HSE06@PBE run on rhombohedral Ag₆AsPS₆ in R3, rhombohedral, P = 1.5 GPa finished: calculated band gap = 1.82 eV
r²SCAN run on tetragonal YbFe₂Ge₂ in I4/mmm, tetragonal, ferromagnetically ordered finished: V/N = 16.6 Å3/atom
r²SCAN run on LiZnCdGaSe4 in I-4, +0.75% biaxial strain in the (110) plane finished: V/N = 24.7 Å3/atom
OFR2 run on tetragonal zirconium germanate in I-4m2, tetragonal finished: electron effective mass = 0.58 mₑ